Calculated properties

1. monoclinic CaV₂O₆ (space group C2/m), (001) biaxial strain, ε∥ = +2.4%, ε⊥ = 0: DD-r2SCANH calculated band gap 5.51 eV
2. K2TaBr6 (space group Fm-3m): r²SCAN volume 31.9 Å³/atom
3. orthorhombic CaPdAu (space group Imma): PBEsol energy of formation -0.72 eV/atom
4. monoclinic Ta₂Se₃ (space group P2₁/m), (001) biaxial strain, ε = -1.5%: r²SCAN density of states within about 0.2 eV of the Fermi level 0.394 states/eV per atom, energy relative to the unstrained cell 3.816 meV/atom, mean in-plane stress, positive in tension -2.148 GPa